First-principles data

[r²SCAN+rVV10] cation–anion codoped Pca2₁ HfO2 (Al on 6.25% of cation sites, F on 3.12% of anion sites), stress-free, one quasi-random Hf30Al2O62F2 cell (remark: not checked against measurements): a-axis lattice constant = 5.238 angstrom, unit-cell edge b = 4.999 angstrom, c lattice parameter = 5.034 angstrom
[r²SCAN ΔSCF on r²SCAN+rVV10 geometries] bare NiSi(010), in the setting Pnma, whose b is the shortest axis, surface Si atom (bonded to 4 Ni and Si, and to F of the adsorbate; 0.1 Å above the adsorbate-free surface's top heavy atom; one of 2 alike) beside intact adsorbed MoF6, coverage 0.89 per nm² (remark: its lab check passed, but had no case like this; the thin slab distorts; the surface is metastable, as it has a lower form; partly dissociated, with a bond stretched by over 18%; at best metastable, as a reacted form is lower): E_B(Si 2p3/2) (E_F = 0, calibrated to one experimental line) = 100.19 eV, ΔBE(Si 2p3/2) vs. the substrate peak = 0.62 eV, initial-state contribution to the substrate-referenced silicon 2p3/2 binding-energy shift = 0.40 eV, Si 2p3/2 XPS shift due to final-state effects, measured from the substrate's own peak = 0.22 eV
[r2SCAN meta-GGA] oxygen-doped wurtzite AlN (12.5% of the anion sites) with 4.17% compensating cation vacancies, stress-free, Al46N42O6 cell, single domain (remark: not checked against measurements): elastic tensor component C11 = 368 GPa, elastic tensor component C12 = 126 GPa, elastic tensor component C13 = 100 GPa, elastic tensor component C33 = 349 GPa, elastic tensor component C44 = 113 GPa
[DD-PBE0 + transition-state theory with r²SCAN prefactors] V_O in a-In-Ga-Zn-O (In:Ga:Zn = 5:1:6), mean over samples (remark: a learned potential made the glass; not checked against measurements): trap-limited defect diffusivity at 100 °C as log10(D in cm²/s), E_F at the CBM, trapping in charge state 0 = -18.6, trap-limited defect diffusivity at 200 °C as log10(D in cm²/s), E_F at the CBM, trapping in charge state 0 = -14.9, trap-limited defect diffusivity at 300 °C as log10(D in cm²/s), E_F at the CBM, trapping in charge state 0 = -12.5, trap-limited defect diffusivity at 400 °C as log10(D in cm²/s), E_F at the CBM, trapping in charge state 0 = -10.9
[r2SCAN meta-GGA] GaN, lithium incorporated on the gallium sublattice (Li_Ga), net spin 2 μB at charge 0 and 1 μB at charge -1 (remark: such values missed their lab check): accepting-mode phonon energy ħΩ for charge state 0, along the 0/-1 configuration coordinate = 25 meV, relaxation energy in charge state -1, from the equilibrium geometry of charge state 0 = 0.25 eV, HR factor, q = -1, starting at the q = 0 geometry = 4.4, accepting-mode phonon energy ħΩ for charge state -1, along the 0/-1 configuration coordinate = 39 meV, full width at half maximum of the emission band at 0 K for electron capture at charge 0 = 0.30 eV
[r2SCAN meta-GGA] cubic Mo (Im-3m, #229), free-standing (100) slab, 1.1 nm thick,, 7 atomic layers, 300 K, current along [001] (remark: not checked against measurements; magnetic here, unlike the bulk, perhaps spuriously; functionals differ widely on its moments): G_ball/W = 12.6 G₀/nm, G_ballistic/A = 0.883 ×10¹⁵ S/m², (G_bal/A)/(G_bal/A)_bulk = 0.717, bulk-normalized conductivity (CRTA, same τ as bulk) = 0.425, majority-spin fraction of the ballistic conductance = 57 %
[PBE0-D3(BJ)//ωB97X-D3(BJ)] gas-phase ion-pair formation e⁻ + RhCp(CO)(py) → RhCp(py)⁻ (rearranged) + CO⁺ + e⁻, py: pyridine (remark: not checked against measurements): E_th (thermochemical, 0 K) = 14.94 eV
[ωB97M-V//ωB97X-D3(BJ)] the gas-phase ion-pair formation e⁻ + InS → In⁺ + S⁻ + e⁻ (remark: not checked against measurements): E_th (thermochemical, 0 K) = 6.64 eV